Computed values

| Compound | Space group | Method | Result | experimental value |
|---|---|---|---|---|
| platinum diselenide | #166 | r²SCAN+rVV10 | shear modulus 22.1 GPa; E-modulus 56.6 GPa; lateral contraction ratio ν 0.28; density 8.63 g cm⁻³; bulk modulus 31.6 GPa; universal anisotropic index 5.7 | PtSe2 (P-3m1): density = 9.53 g/cm³ |
| SrCoB | #129 | r²SCAN+rVV10 | cobalt 3d occupation number per atom 7.9; mean energy of the filled cobalt 3d states measured from the Fermi level -2.32 eV; boron 2p occupation number per atom 2.8; mean energy of the filled boron 2p states measured from the Fermi level -3.28 eV | - |
| SrGeS<sub>3</sub> | #12 | r²SCAN+rVV10 | stiffness coefficient c<sub>46</sub> 0.7 GPa | - |
| MgNiSi2O6 | C2/c | r²SCAN+U | Pugh's ratio B/G 1.62; longitudinal wave velocity 7.92 km s⁻¹; v<sub>t</sub> 4.61 km s⁻¹; Debye sound velocity v<sub>D</sub> 5.12 km s⁻¹; Debye characteristic temperature 706 K; amorphous limit of the lattice thermal conductivity 2.1 W/(m K) | - |
| ordered Hf<sub>0.75</sub>Zr<sub>0.25</sub>O<sub>2</sub> | #1 | r²SCAN | hole eff. mass (4° from ab-plane normal) 1.2 m0; hole effective mass at 4° from the b axis 2.7 m0; effective mass of holes at 3° to the bc-plane normal 7.2 m0 | - |
| LiTlCrO<sub>4</sub> | #173 | r²SCAN | ab-plane effective electron mass 4.2 m0; electron mass parallel to the c-axis 3.4 m0 | - |
| Fe<sub>3</sub>CoPd<sub>12</sub> | #123 | r²SCAN | shortest Fe–Pd bond length 2.71 Å; shortest Co–Pd bond length 2.72 Å | - |
| LaAuIn | P-62m | r²SCAN | lightness in the CIE L*a*b* color space 81; CIELAB red-green coordinate a* -2; color parameter b* 5; CIE 1976 a,b chroma 5 | - |